First-principles data

PBEsol gives a (1 0 0)-oriented surface of Nb$_2$CN (#44) (4.5 Å thick) a surface formation energy of 3.06 J/m2. PET-OMAD-S (machine-learned potential) gives the (010) surface of CuPS (Pnma) (7.1 Å film) a surface formation energy of 0.56 J/m2. SevenNet-0 (machine-learned potential) gives a (11$\bar{2}$0)-oriented surface of Pd$_4$HfSc$_3$ (#166) (6.9 Å thick) a surface formation energy of 0.99 J/m2. HSE06 gives a (1 0 1)-oriented surface of Zn$_3$AgRh$_2$ (#123) (11.5 Å thick) (remark: doubtful: it includes the strain energy of another functional's geometry) a surface formation energy of 1.72 J/m2. MS1 gives a (0 1 0)-oriented surface of ordered Zr$_{0.5}$Ti$_{1.5}$N (#38) (6.9 Å thick) (remark: doubtful: it includes the strain energy of another functional's geometry) a surface formation energy of 2.22 J/m2. HSEsol predicts that the (100) surface of LaRuNAs (P4/nmm) (8.1 Å film) (remark: doubtful: it includes the strain energy of another functional's geometry) has a surface formation energy of 1.44 J/m2. PBEsol gives a (11$\bar{2}$0)-oriented surface of ordered Ga$_{0.4}$Al$_{0.6}$P (#160) (7.7 Å thick) a surface formation energy of 0.93 J/m2. rev-vdW-DF2 predicts that a (10$\bar{1}$0)-oriented surface of TaCaN$_2$ (#166) (4.5 Å thick) has a surface formation energy of 2.78 J/m2. N12 predicts that a (1 0 1)-oriented surface of HfCuP$_2$ (#129) (9.9 Å thick) (remark: doubtful: it includes the strain energy of another functional's geometry) has a surface formation energy of 1.51 J/m2. HSE06 gives a (10$\bar{1}$0)-oriented surface of layered MoLiO$_2$ (#166) (4.0 Å thick) (remark: doubtful: it includes the strain energy of another functional's geometry) a surface formation energy of 1.65 J/m2. LDA predicts that the (010) surface of SrHN (Pnma) (5.8 Å film) (remark: doubtful: it includes the strain energy of another functional's geometry) has a surface formation energy of 1.11 J/m2. BLYP gives a (11$\bar{2}$0)-oriented surface of PbGaIO$_6$ (#149) (7.8 Å thick) (remark: doubtful: it includes the strain energy of another functional's geometry) a surface formation energy of 0.81 J/m2. r2SCAN gives the (101) surface of NbPt3Al2 (P4/mmm) (10.9 Å film) a surface formation energy of 1.93 J/m2. HSE06 gives a (0 1 0)-oriented surface of Cu$_5$PdY$_6$ (#65) (21.8 Å thick) (remark: doubtful: it includes the strain energy of another functional's geometry) a surface formation energy of 1.14 J/m2. MACE-MPA-0 (machine-learned potential) gives the (010) surface of NiCu2Al2 (Cm) (7.1 Å film) a surface formation energy of 1.62 J/m2. MACE-MPA-0 (machine-learned potential) gives a (0 1 0)-oriented surface of Al$_5$GaNi$_6$ (#65) (12.2 Å thick) a surface formation energy of 1.53 J/m2. HSE03 gives a (11$\bar{2}$0)-oriented surface of AlSr (#166) (11.2 Å thick) (remark: doubtful: it includes the strain energy of another functional's geometry) a surface formation energy of 0.71 J/m2. HSE06 predicts that a (1 0 1)-oriented surface of ZnAgY$_4$ (#123) (10.2 Å thick) (remark: doubtful: it includes the strain energy of another functional's geometry) has a surface formation energy of 1.31 J/m2. HSE06 gives a (11$\bar{2}$0)-oriented surface of Sc$_4$C$_2$SSe (#187) (6.9 Å thick) (remark: doubtful: it includes the strain energy of another functional's geometry) a surface formation energy of 1.54 J/m2. r2SCAN predicts that a (1 0 0)-oriented surface of perovskite CrInO$_3$ (10.7 Å thick) (remark: not the ground state) has a surface formation energy of 1.69 J/m2. PBEsol gives a (1 0 0)-oriented surface of Hg$_2$CuBS$_4$ (#82) (8.2 Å thick) a surface formation energy of 0.69 J/m2. PET-OMat-S (machine-learned potential) gives a (1 0 1)-oriented surface of CoFe$_4$Zr$_5$ (#123) (9.2 Å thick) a surface formation energy of 2.06 J/m2. PBEsol+D3(BJ) gives a (0001)-oriented surface of Zn$_4$Cu$_2$Mg (#166) (18.5 Å thick) (remark: doubtful: it includes the strain energy of another functional's geometry) a surface formation energy of 1.99 J/m2. r2SCAN+SOC predicts that a (0 1 0)-oriented surface of GaPtLa$_2$ (#11) (8.6 Å thick) (remark: doubtful: it includes the strain energy of another functional's geometry) has a surface formation energy of 0.97 J/m2. HSE06 gives a (1 0 0)-oriented surface of GaIn$_4$As$_2$Sb$_3$ (#44) (8.9 Å thick) (remark: doubtful: it includes the strain energy of another functional's geometry) a surface formation energy of 0.42 J/m2. HISS gives a (1 0 0)-oriented surface of ZnBeS$_2$ (#33) (15.5 Å thick) (remark: doubtful: it includes the strain energy of another functional's geometry) a surface formation energy of 0.54 J/m2. PBEsol gives the (100) surface of ZrTaSi (P4/nmm) (7.6 Å film) a surface formation energy of 2.65 J/m2. N12 predicts that a (0001)-oriented surface of lutetium sesquioxide (#167) (9.8 Å thick) (remark: doubtful: it includes the strain energy of another functional's geometry) has a surface formation energy of 1.57 J/m2. PBEsol gives a (11$\bar{2}$0)-oriented surface of SnInYBr$_6$ (#149) (3.7 Å thick) a surface formation energy of 0.19 J/m2. LDA predicts that a (11$\bar{2}$0)-oriented surface of HgSnCs$_2$Br$_6$ (#148) (12.0 Å thick) (remark: doubtful: it includes the strain energy of another functional's geometry) has a surface formation energy of 0.16 J/m2. GAM gives the (11-20) surface of LaCrAs2 (R-3m) (8.0 Å film) (remark: doubtful: it includes the strain energy of another functional's geometry) a surface formation energy of 0.68 J/m2. HISS predicts that a (0 0 1)-oriented surface of WSi (#129) (11.2 Å thick) (remark: doubtful: it includes the strain energy of another functional's geometry) has a surface formation energy of 4.96 J/m2.